silver titanium fluoride (Ag3TiF9) (Cc)
functional: r²SCAN shifted to the HSE06 gap
refractive index nb at 589 nm: 0.86
refractive index for 589 nm light polarised at an angle of 9° to the a-axis: 1.13
refractive index at 589 nm approximately along c*: 1.76

C8H6N2O3S (P2_12_12_1)
functional: r²SCAN+rVV10
ΔE_hull: 471 meV atom⁻¹
cohesive energy of the solid: 4.89 eV/atom
crystallographic density Dx: 1.70 g/cc